1. TiAl₃, film with its surfaces parallel to the (111) planes, about 9 Å thick, with Ir for the outermost Al: DFT-PBEsol work function φ 4.55 eV